| Formula | Symmetry | Method | Remark | Formation energy [eV per atom] |
|---|---|---|---|---|
| monoclinic ZnHg4SSeTe3 | Cm | r2SCAN+D3(BJ)-ATM | - | -0.28 |
| orthorhombic LuScO2BrCl | Pmm2 | DFT (r2SCAN) | doubtful: it includes the strain energy of another functional's geometry | -3.22 |
| rhombohedral ScNaSe2 | R3m | DFT-PBEsol | - | -1.49 |
| orthorhombic HfTiCSi | Pmn21 | DFT-PBEsol | - | -0.56 |
| tetragonal LaScPt2Zn | I-4m2 | SevenNet-0 (machine-learned potential) | - | -1.05 |
| rhombohedral Ge3Si7 | R3m | DFT-PBEsol | - | 0.01 |
| tetragonal La4SiGeS2 | I-4m2 | DFT-PBEsol | - | -1.49 |
| orthorhombic Y3Sc2GaN6 | Cmmm | SG4 | - | -1.42 |